Calculated properties

formula  system  theory  remark  intrinsic switching field from the maximum slope of the energy path, forward [MV/cm]  intrinsic switching field from the maximum slope of the energy path, backward [MV/cm]
polar orthorhombic (Pca21) Hf0.5Zr0.5O2 with Mg on 3.12% of the cation sites and compensating vacancies on 1.56% of the O sites  (001) film at 0% biaxial strain, one quasi-random Zr16Hf15MgO63 cell, uniform polarization reversal with oxygen crossing the cation planes, through Pbcm  DFT-LDA  the same calculation in r2SCAN+rVV10 missed its lab check; real films switch at far lower fields  16.5  16.6
Sr-doped polar orthorhombic HfO2 (Pca2₁) with Sr on 3.12% of cation sites and charge-compensating vacancies on 1.56% of O sites  Hf31SrO63 SQS (one configuration), (001) film strained biaxially by -2%, collective polarization reversal with role reversal of polar and spacer layers  GGA-PBEsol  the same calculation in r2SCAN+rVV10 missed its lab check; real films switch at far lower fields  15.0  13.8